Calculated properties

| Crystal | Symmetry | Case | Theory | Result |
|---|---|---|---|---|
| Mo2W2ZrHf | Imm2 | +2.25% biaxial strain parallel to (001) | vdW-DF-C09 | DOS within ~0.2 eV of EF 0.506 states/eV per atom; strain energy Es 15.73 meV atom⁻¹; average in-plane stress (tensile positive) 5.967 GPa |
| CoNiAl2 | P4/mmm | - | DFT-LDA | net magnetization 0.00 μ_B/atom |
| spinel CdAl2O4 | Fd-3m | - | revPBE | lowest optical-branch frequency at the BZ center (negative for an imaginary mode) 133.0 cm^-1 |
| NbHf2TiO8 | Cmm2 | - | WC | DOS within ~0.4 eV of EF 0.398 states/eV per atom; spin polarization near the Fermi level 52.37 %; highest spin moment of any atom 0.455 Bohr magnetons |